DFT results

| formula | case | functional | remark | lattice thermal conductivity at 300 K for a defect concentration of 1 × 10¹⁷ cm⁻³ [W/mK] | κL at 300 K with 1 × 10¹⁸ defects/cm³ [W/mK] | phononic thermal conductivity at 300 K with 1 × 10¹⁹ defects per cubic centimetre [W/mK] | lattice heat conductivity for 1 × 10²⁰ defects per cubic centimetre at 300 K [W/mK] | lattice thermal conductivity at 300 K for a defect concentration of 1 × 10²¹ cm⁻³ [W/mK] |
|---|---|---|---|---|---|---|---|---|
| β-SiC | F in an interstitial position, charge state +1, free-carrier scattering neglected | r2SCAN + T-matrix and Boltzmann transport | this method missed its lab check on dopants that give free carriers; the defect's scattering is probably a little low; may not be converged in the phonon mesh; rough, as an atom is too loosely held to be harmonic | 504 | 499 | 456 | 308 | 143 |